Simulation summary

Calculations on Fe3Al2Ge4 (space group Cmcm, No. 63) with DFT (r2SCAN) yield a calculated density of 6.79 g/cm3 and a cohesion energy of 4.05 eV/atom.

Calculations on BaCuSe2 (space group P21/c) with r2SCAN+rVV10 yield a calculated density of 6.00 g/cm3, a ΔE vs. competing phases of 100 meV per atom and a cohesion energy of 4.16 eV/atom.